{"compound": "EuAsO4", "space_group": "I41/amd", "method": "r²SCAN", "avg. Bader charge (Eu) [e]": 2.24, "avg. Bader charge (As) [e]": 2.84, "avg. Bader charge (O) [e]": -1.27}
{"compound": "orthorhombic RhPt6Ge", "space_group": "Fmmm, orthorhombic", "method": "r²SCAN", "ρλ along the worst axis [×10⁻¹⁶ Ω m²]": 13.6}
{"compound": "tetragonal RhPt", "space_group": "I41/amd, tetragonal", "method": "r²SCAN", "avg. Bader charge (Rh) [e]": 0.19, "avg. Bader charge (Pt) [e]": -0.19}
{"compound": "triclinic Mg2MnVO6", "space_group": "P1, triclinic", "method": "r2SCAN+U", "24 component of the elastic stiffness tensor in Voigt notation [GPa]": 26.4, "25 component of the elastic stiffness tensor in Voigt notation [GPa]": -0.7, "26 component of the elastic stiffness tensor in Voigt notation [GPa]": 4.2, "34 component of the elastic stiffness tensor in Voigt notation [GPa]": 12.5, "35 component of the elastic stiffness tensor in Voigt notation [GPa]": -17.9, "36 component of the elastic stiffness tensor in Voigt notation [GPa]": 3.8}
{"compound": "triclinic Y4MgCr3O12", "space_group": "P-1, triclinic", "method": "r2SCAN+U", "VBM offset between the two spin channels [eV]": 0.10, "conduction band edge splitting ΔEc between spin channels [eV]": 1.57}
{"compound": "GeSi15", "space_group": "P1", "method": "r2SCAN shifted to the HSE06 gap", "calculated absorption onset energy minus bandgap [eV]": 1.85, "photon energy hν at the 10 per micron onset of direct absorption [eV]": 3.19, "coefficient of direct absorption for 589 nm light [per μm]": 0.073, "η_max of an ideal 0.5 μm thick solar cell (direct transitions only) [%]": 3.3}
{"compound": "orthorhombic TlCaBrCl2", "space_group": "Cmcm, orthorhombic", "method": "r2SCAN+rVV10", "conduction-band effective mass [m_e]": 0.53}
{"compound": "rhombohedral FeTi3S6", "space_group": "R-3, rhombohedral", "method": "r²SCAN", "15 component of the elastic stiffness tensor in Voigt notation [GPa]": -6.4}
{"compound": "orthorhombic PrIrGe2", "space_group": "Immm, orthorhombic", "method": "r²SCAN", "reflectance at 450 nm [%]": 44, "reflectance at 550 nm [%]": 42, "reflectance at 633 nm [%]": 44, "reflectance at 650 nm [%]": 45}
{"compound": "RuV5Te12", "space_group": "C2/m", "method": "r2SCAN+rVV10", "formation energy [eV per atom]": -0.40}
{"compound": "monoclinic silver metaborate", "space_group": "C2/c, monoclinic", "method": "r2SCAN+rVV10", "splitting of the top two valence bands [eV]": 0.65}
{"compound": "tetragonal FrSrSb", "space_group": "P4/nmm, tetragonal", "method": "r2SCAN+rVV10", "formation energy [eV per atom]": -0.97}